Simulation summary

[PBE] InAl5Se4S2, two-dimensional (2D) nanosheet: energy of mixing from In3Se2S and Al3Se2S as such sheets = 10.22 meV/atom